First-principles data

PBE0-D3(BJ) predicts that the gas-phase reaction P(OiPr)3 + NH3 → P(NH2)(OiPr)2 + iPrOH (remark: not checked against measurements; the barrier from the reactants' complex may be much higher) has a ΔH‡ (298 K), one step, relative to separated reactants of 200.5 kJ/mol and a single-step activation entropy from isolated reactants at T = 298 K, p = 1 bar of -167 J/(mol K).

r2SCAN-D4//PBE0-D3(BJ) predicts that the gas-phase reaction Ni(CO)3(PH3) → Ni(CO)3 + PH3 (remark: this method missed its lab check) has a reaction enthalpy for bond cleavage at 298 K of 110.3 kJ/mol.

LDA on r2SCAN+rVV10 geometries predicts that the RhAl/Al0.67Sc0.33N/RhAl stack in short circuit ((0001)-oriented wurtzite film, Al-terminated (001) electrodes) (abrupt-interface single-domain slab with 8 cation planes, minority cations forming ordered zigzag chains, film lattice imposed in plane on CsCl-type RhAl) (remark: the same calculation in r2SCAN+rVV10 missed its lab check; the electrode is strained by up to 5.3%; a band edge may be pinned at the Fermi level; includes any change in the interface's bonding) has a change in electron Schottky barrier height on polarization reversal (P away from minus toward the electrode) of -0.99 eV.

r2SCAN on r2SCAN+rVV10 geometries gives a C atom (in C6H6N; bonded to N and 2 C) of the adsorbed product of the step OH* + aniline → NHPh* + H2O on hydroxyl-covered monoclinic ZrO2(-111) with a bridging OH density of 4.5 × 10¹⁴ cm⁻² (areal coverage of 0.75 per square nanometer) (remark: the product may have lower forms) a ground-state QTAIM charge of C of 0.46 e, a net Bader charge of the core-ionized carbon atom, core-hole charge included of -0.80 e and a screening electrons gained by the adsorbate with the core hole (Bader count, which overstates charge transfer) of 0.19.

r2SCAN+rVV10 gives HNEtMe adsorbed on bare Ir(111) (coverage 0.98 per nm², intact) a total Bader charge summed over the adsorbate atoms, net of nuclear charge of 0.21 e and a work function change upon adsorption of -1.37 eV.

RPBE on r2SCAN+rVV10 geometries gives one vanadium atom on an unsupported, defect-free monolayer of 1T-HfSe2 (remark: the same calculation in r2SCAN+rVV10 missed its lab check; may not be converged) an adsorption energy at the most stable site, relative to the isolated atom (positive = bound) of 3.00 eV and a relative energy of the permeation transition state (reference: isolated atom) of -1.07 eV.

DFT-r2SCAN gives diffusion of the Si_Ge-V_Ge complex in rutile GeO2 (path: the lowest for long-range travel along one line, charge -4) (remark: a rival form or path lies close; not checked against measurements) a lowest principal value of the migration dipole tensor, P_saddle − ⟨P_ground⟩ with the ground state averaged over its orientations (positive when it dilates the lattice) of -3.6 eV, a middle principal value of the elastic dipole difference between the transition state and the orientational average of the ground state, positive for expansion of 7.5 eV and a largest eigenvalue of ΔP_ij = P_ij(saddle) − ⟨P_ij(ground state)⟩ averaged over orientations (positive for lattice expansion) of 22.0 eV.

harmonic transition-state theory on RPBE//rev-vdW-DF2 gives Ti(NH)Br4* → Ti(HBr)NBr3* on N/Ti-terminated TiN(100) (remark: no saddle was found on the path) a log10 k_fwd (s⁻¹) at 200 °C of 0.7, a log10 k_fwd (s⁻¹) at 300 °C of 3.1 and a log10 k_fwd (s⁻¹) at 400 °C of 4.8.

r2SCAN+rVV10 gives Ca and Hf co-doped wurtzite GaN (16.7% and 16.7% of cation sites, respectively) (zero stress, single Ga32Ca8Hf8N48 SQS, lowest-energy unconstrained switching path found, 48 f.u. reversed) (remark: not checked against measurements) a switching barrier E_b of 73.0 meV per formula unit.

RPBE gives a single adatom of Cu on Co(0001) with one quarter of its top-layer sites taken by Pb (remark: the added element's arrangement is assumed) an energy change when the adatom swaps with a surface atom of -0.577 eV.

optB88-vdW//rev-vdW-DF2 gives the reaction CH3C(C)C(CH)CH3* + O* → CH3C(C)C(C)CH3* + OH* on Ru(10-11) (remark: the same calculation in rev-vdW-DF2 missed its lab check) a reaction barrier referenced to the separately adsorbed reactants of 1.42 eV.

HISS predicts that an O vacancy near where SiO2 meets the (11-20) face of 4H-SiC (0.6 Å from interface 2 in a-SiO2, coordinated by 1 C and 1 Si) (remark: one site in one model; one charge is only metastable; the same calculation in HSE06 missed its lab check) has a +2/+1 CTL referenced to the 4H-SiC VBM of -0.34 eV.